Computed values

Task: estimate the r²SCAN result for the (215) surface of TiV2Tc2 [I4/mmm].
Answer: electron work function 3.96 eV

Task: estimate the r²SCAN result for a β′-YMg$_7$(010) slab.
Answer: electron work function 3.42 eV

Q: What does r²SCAN give for a HfZr$_2$V$_2$MnGe$_3$(001) slab [Pmmn, #59]?
A: The electron work function is 3.01 eV.

Q: What does r²SCAN give for a BaLaCu$_4$(10$\bar{1}$2) slab [P6/mmm, #191]?
A: The electron work function is 2.82 eV.

Task: estimate the r²SCAN result for the (110) surface of B2 RuAl [Pm-3m].
Answer: electron work function 4.77 eV

Task: estimate the r²SCAN result for a CuSb(10$\bar{1}$0) slab [P6$_3$/mmc, #194].
Answer: electron work function 4.47 eV

Q: What does r²SCAN give for a Ni$_6$IrZn$_3$Ga$_2$(0001) slab [P$\bar{3}$m1, #164]?
A: The electron work function is 4.75 eV.

Task: estimate the r²SCAN result for the (110) surface of BaNd4Os5Si15 [I4].
Answer: electron work function 3.64 eV

Task: estimate the r²SCAN result for a Nb$_2$Fe$_2$CoSi(100) slab [Cmcm, #63].
Answer: electron work function 4.24 eV

Q: What does r²SCAN give for a CaNd$_2$Os$_3$Si$_9$(310) slab [Fmm2, #42]?
A: The electron work function is 4.16 eV.

Q: What does r²SCAN+U+rVV10 give for a Cu$_5$O$_4$Cl(102) slab [P2$_1$/m, #11]?
A: The electron work function is 6.15 eV.

Task: estimate the r²SCAN+rVV10 result for the (001) surface of MgTaN2 [I41/amd].
Answer: electron work function 2.69 eV

Task: estimate the GGA-PBEsol result for a MgPt$_2$Sn$_3$(110) slab [I$\bar{4}$2d, #122].
Answer: electron work function 4.43 eV

Task: estimate the r²SCAN result for a Pd$_5$Tl$_3$(311) slab [C2/c, #15].
Answer: electron work function 4.25 eV

Q: What does r²SCAN give for the (210) surface of WMnFeAl [F-43m] (no spin)?
A: The electron work function is 4.28 eV.

Task: estimate the LDA result for a Sc$_2$HfCO$_2$(10$\bar{1}$0) slab [P6$_3$/mmc, #194].
Answer: electron work function 3.38 eV

Q: What does r²SCAN give for a Sm$_4$RhSn$_4$(011) slab [Pnma, #62]?
A: The electron work function is 3.14 eV.

Task: estimate the r²SCAN result for a HfZr$_2$Ni$_2$(001) slab [C2/m, #12] (spin polarization neglected).
Answer: electron work function 3.80 eV

Task: estimate the LDA result for a Ta$_5$MoTe$_4$(010) slab [Cmmm, #65].
Answer: electron work function 3.92 eV

Q: What does r²SCAN give for a ZrRuTe(110) slab [Pnma, #62]?
A: The electron work function is 3.77 eV.

Task: estimate the r²SCAN result for a CaHf$_2$Be$_3$(0001) slab [R$\bar{3}$m, #166].
Answer: electron work function 2.80 eV

Task: estimate the r²SCAN result for an Y$_2$Zn(210) slab [Pnma, #62].
Answer: electron work function 3.49 eV

Q: What does r²SCAN+rVV10 give for a Ba$_2$Sn$_2$Bi(010) slab [Cmmm, #65]?
A: The electron work function is 3.55 eV.

Q: What does r²SCAN give for a MoGa$_2$(151) slab [Cmcm, #63]?
A: The electron work function is 4.48 eV.